crystal	space group	case	method	calculated band gap [eV]
antimony tritelluride	-	two-dimensional (2D) nanosheet, biaxially strained in plane by -0.5%	DFT-HSE06	1.0
trigonal ordered Hg0.25Zn0.75S	P3m1	-	GLLB-SC	1.9